First-principles data

Task: estimate the r²SCAN result for a neutral Pt self-interstitial (Pt_i) in PtSr2H4 (space group I4/mmm) (35 atoms/cell).
Answer: largest displacement magnitude among host-lattice atoms 1.096 Å

Q: What does GGA-PBEsol give for ordered Cd0.2Zn0.8Te (space group Cm)?
A: The E_form is -0.39 eV/atom.

Q: What does HSE12s give for a (110)-oriented surface of GaNi5Ir2 (space group Fmmm) (thickness t = 10.4 Å) (remark: doubtful: it includes the strain energy of another functional's geometry)?
A: The surface formation energy is 1.93 J/m².

Task: estimate the r²SCAN result for a neutral O vacancy defect (Vac_O) (site 7 of 8) in Ga2Cd3GeO8 (space group Cm) (28 atoms/cell).
Answer: mean radial displacement of the defect's first coordination shell (positive outward) -0.065 Å and largest displacement magnitude among host-lattice atoms 0.478 Å

Q: What does LDA give for a sheet of ordered ReSe0.5Te1.5 (space group P-1) (2-layer)?
A: The calculated band gap is 0.77 eV.

Task: estimate the GGA-PBEsol result for a (11-20)-oriented surface of In5NP2Sb2 (space group R3m) (thickness t = 8.4 Å).
Answer: surface formation energy 0.30 J/m²

Q: What does GGA-PBEsol give for the (11-20) surface of PdNi6 (space group R-3m) (6.3 Å film)?
A: The surface formation energy is 2.36 J/m².

Task: estimate the HISS result for a (001)-oriented surface of MnMgF4 (space group C2/c) (thickness t = 5.5 Å).
Answer: valence band maximum below the vacuum level 8.13 eV

Q: What does LDA (VWN) give for Pd7Au (space group Fm-3m)?
A: The density of states within about 0.4 eV of the Fermi energy is 1.617 states/eV per atom.

Q: What does GGA-PBEsol give for a (100)-oriented surface of AlZnZr2 (space group I4/mmm) (thickness t = 4.3 Å)?
A: The density of states within about 0.2 eV of the Fermi energy is 1.727 states/eV per atom.

Q: What does r²SCAN give for Cr3W13 (space group Amm2)?
A: The unit-cell parameter a is 6.240 Å, the length of lattice vector b is 8.798 Å and the c is 8.835 Å.

Task: estimate the GGA-PBEsol result for RbMgCl3 (space group P63/mmc).
Answer: calculated maximum bandgap in the neighbourhood of the Fermi energy 4.840 eV and calculated E_gap (HOMO-LUMO) 4.840 eV

Q: What does LDA give for a (001)-oriented surface of Pd2Ta (space group I4/mmm) (thickness t = 12.5 Å) (remark: doubtful: it includes the strain energy of another functional's geometry)?
A: The surface formation energy is 2.50 J/m².

Task: estimate the WC result for Na3BrI2 (space group I4/mmm).
Answer: reciprocal of the direction-averaged inverse hole effective mass 0.917 m₀

Q: What does r²SCAN give for ZnCuRhLa (space group R3m)?
A: The E_form is -0.47 eV/atom.

Q: What does HSE06 give for a (110) film of ZnTi2Ge3 (~8 Å thick, indexed on the ordered crystal's axes, outermost Ti replaced by Hf)?
A: The density of states within about 0.2 eV of the Fermi energy is 0.313 states/eV per atom.

Q: What does r2SCAN+SOC give for a neutral Pd vacancy (10-fold site) in Ca3Pd4Bi2 (space group C2/m) (36-atom cell, from the pure elements) (remark: doubtful: it includes the strain energy of another functional's geometry)?
A: The formation enthalpy is 0.29 eV.

Task: estimate the r²SCAN result for a substitutional Mo impurity at the Hf site (Mo_Hf) in Ti5HfC3 (space group C2/m) (site fraction 1/4).
Answer: ΔE_sub 0.17 eV

Q: What does LDA give for Ga6P2As3Sb (space group Cm)?
A: The calculated direct band gap is 0.247 eV.

Task: estimate the MS1 result for a substitutional Mn impurity at the Li site (Mn_Li) in Li2O (space group Fm-3m) (site fraction 1/32) (remark: doubtful: it includes the strain energy of another functional's geometry).
Answer: ΔE_sub 4.80 eV

Q: What does optB88-vdW give for VTi2Se6 (space group C2/m)?
A: The density of states within about 0.2 eV of the Fermi energy is 0.517 states/eV per atom, the DOS spin polarization near E_F is 69.95 % and the largest local magnetic moment (spin contribution) is 1.203 Bohr magnetons.

Q: What does r²SCAN give for a neutral P-on-In antisite (site 5 of 7) in In7N2PAs4 (space group Imm2) (28-atom cell)?
A: The largest displacement magnitude among host-lattice atoms is 0.650 Å.

Q: What does PBEsol+U give for CrLaCl6 (space group Fm-3m) (remark: doubtful)?
A: The conduction-band effective mass is 0.73 m₀.

Q: What does rev-vdW-DF2 give for a (11-20)-oriented surface of ordered InP0.25Sb0.75 (space group R3m) (thickness t = 11.2 Å)?
A: The valence band maximum below the vacuum level is 4.79 eV.